Calculated properties

[harmonic transition-state theory on optB88-vdW//rev-vdW-DF2] C2H5(a) → CH3(a) + CH2(a) on the ruthenium (0001) surface (remark: the same calculation in rev-vdW-DF2 missed its lab check on barriers): log10 of the forward rate constant in s⁻¹ (200 °C) = 3.8, log10 of the forward rate constant in s⁻¹ (300 °C) = 5.5, log10 of the forward rate constant in s⁻¹ (400 °C) = 6.7, log10 of the backward rate constant in s⁻¹ (300 °C, per site at unit coverages) = 2.2
[harmonic transition-state theory on rev-vdW-DF2] dissociation of adsorbed MoO2I2 into adsorbed MoO2I and I on B-precovered Mo(110) (23.2 B atoms per nm²), 1.12 nm² cell (remark: this method missed its lab check on clean surfaces' barriers; the path may rise further; only an estimate, as no saddle converged; may be too fast, as any rise to the separated fragments isn't counted): log10 of the forward rate constant in s⁻¹ (200 °C) = 10.8, log10 of the forward rate constant in s⁻¹ (300 °C) = 11.1, log10 of the forward rate constant in s⁻¹ (400 °C) = 11.2, log10 of the reaction probability per collision from the gas (300 °C) = 0.0